the reaction CH3CH2I* → C2H5* + I* on Ru(0001) precovered with 1.3 hfac per nm² (1.59 nm² cell, hfac: hexafluoroacetylacetonate) was studied in rev-vdW-DF2 (remark: this method missed its lab check on clean surfaces' barriers; any barrier to entering the layer is left out; further bonds break past the saddle), where its transition-state level on the energy profile, with the gas-phase reactant as zero equals -1.48 eV. Within rev-vdW-DF2, the reaction MoHCp(CO)3* → MoH(CO)3* + (Cp)* on Mo(110) precovered with 1.7 (Cp) per nm² (1.75 nm² cell) (remark: this method missed its lab check on clean surfaces' barriers; only an estimate, as no saddle converged) is found to have a transition-state level on the energy profile, with the gas-phase reactant as zero of -2.76 eV.